When LuInTa2O8 (#3) ((001) in-plane biaxial strain of -1.5%) is calculated with PET-OMat-S+D3(BJ) (machine-learned potential), the total energy per atom referenced to zero strain is 4.843 meV atom⁻¹ and the mean in-plane stress σ_∥ (positive = tensile) is -4.278 GPa.
We ran rev-vdW-DF2 on TiSiC2 (#186) (remark: doubtful: it includes the strain energy of another functional's geometry) and found that its energy relative to the P3m1 ordering with 25% unlike pairs is 55.89 meV atom⁻¹.
When ordered W0.25Mo0.75N (#64) is calculated with LDA (VWN) (remark: doubtful: it includes the strain energy of another functional's geometry), the ΔE vs. P63mc order is 5.626 meV atom⁻¹.
When Fe2Pt2Ni (I4mm) is calculated with DFT (PBEsol), the DOS spin polarization near E_F is -32.93 % and the maximum atom-resolved spin moment is 2.764 μB.